When CuMgInTe$_3$ [Cm, monoclinic] is calculated with r2SCAN meta-GGA, the ρ is 5.14 g/cc, the E$_{compound}$ − E$_{competing}$ phases is 25 meV/atom and the cohesive energy per atom is 3.04 eV atom⁻¹.
We ran optB86b-vdW on Bi$_2$Te$_3$ [C2/m, monoclinic] and found that its ρ is 7.85 g/cc, its E$_{compound}$ − E$_{competing}$ phases is 61 meV/atom and its electronic DOS g(E$_F$) is 0.02 per eV per atom. As measured, Bi2Te3 (rhombohedral, R-3m) has a density of 7.85 g/cm³.
We ran rev-vdW-DF2 on SrRu2As2 [I4/mmm] and found that its ρ is 7.45 g/cc, its E$_{compound}$ − E$_{competing}$ phases is -87 meV/atom and its electronic DOS g(E$_F$) is 0.34 per eV per atom.
We ran r²SCAN+rVV10 on Mg$_2$Ga$_2$S$_5$ [P$\bar{3}$m1, trigonal] and found that its ρ is 3.22 g/cc, its E$_{compound}$ − E$_{competing}$ phases is 8 meV/atom and its cohesive energy per atom is 4.00 eV atom⁻¹.
When In$_{14}$GaSn [P4/mmm, tetragonal] is calculated with r2SCAN meta-GGA, the ρ is 7.20 g/cc, the cohesive energy per atom is 2.45 eV atom⁻¹ and the electronic DOS g(E$_F$) is 0.45 per eV per atom.
When Mg$_2$GaPN$_4$ [Pmn2$_1$, orthorhombic] is calculated with r2SCAN meta-GGA, the ρ is 3.88 g/cc, the E$_{compound}$ − E$_{competing}$ phases is 34 meV/atom and the cohesive energy per atom is 4.57 eV atom⁻¹.
We ran r2SCAN meta-GGA on Ca$_2$SiO$_4$ [P$\bar{3}$m1, trigonal] and found that its ρ is 2.93 g/cc, its E$_{compound}$ − E$_{competing}$ phases is 103 meV/atom and its cohesive energy per atom is 6.11 eV atom⁻¹. Experimentally, it has a density of 2.96 g/cm³ (α, 1773 K, X-ray powder diffraction).
We ran r²SCAN+rVV10 on Fe7Al3 [C2/m] and found that its ρ is 6.42 g/cc, its E$_{compound}$ − E$_{competing}$ phases is 36 meV/atom, its cohesive energy per atom is 4.74 eV atom⁻¹ and its electronic DOS g(E$_F$) is 0.41 per eV per atom.
We ran r2SCAN meta-GGA on Na2Er2B2SeO10 [P21/c] and found that its ρ is 5.53 g/cc and its E$_{compound}$ − E$_{competing}$ phases is 94 meV/atom.
When Cs$_2$RbErO$_3$ [C2/m, monoclinic] is calculated with r²SCAN+rVV10, the ρ is 5.41 g/cc and the E$_{compound}$ − E$_{competing}$ phases is 73 meV/atom.
We ran r2SCAN meta-GGA on Zr$_4$SiC$_2$ [P6$_3$/mmc, hexagonal] and found that its ρ is 5.92 g/cc, its E$_{compound}$ − E$_{competing}$ phases is 179 meV/atom, its cohesive energy per atom is 6.86 eV atom⁻¹ and its electronic DOS g(E$_F$) is 0.43 per eV per atom.
When Tb$_2$CoGa$_8$ [P4/mmm, tetragonal] is calculated with r2SCAN meta-GGA, the ρ is 7.96 g/cc, the E$_{compound}$ − E$_{competing}$ phases is 18 meV/atom and the electronic DOS g(E$_F$) is 0.32 per eV per atom.